Computed values

Formula	Space group	Theory	Calculated least direct gap [eV]
CaCd3O4	Cmmm	hybrid DFT (HSE06)	1.63